DFT results

compound	space group	system	method	result
RbFe3O6	P63/m	element: Fe	PBEsol+U+V	average linear-response Hubbard U 6.66 eV; average intersite interaction V with the ligands from linear-response theory 1.16 eV; PBEsol+U+V d-orbital weight at the VBM 16 %
TiSmO<sub>3</sub>Cl	C2/m	-	PBE	enthalpy of formation -3.07 eV/atom
TaTiCa<sub>2</sub>O<sub>6</sub>	P2<sub>1</sub>/c	-	r²SCAN	volume per atom 11.8 Å³ per atom
CoMnAs	P-62m	-	r²SCAN	calculated density 7.95 g/cm³; signed distance to the hull of all other phases (positive above) 50 meV/atom; atomisation energy per atom 3.89 eV/atom; electronic density of states at the Fermi level N(E<sub>F</sub>) 0.47 per eV per atom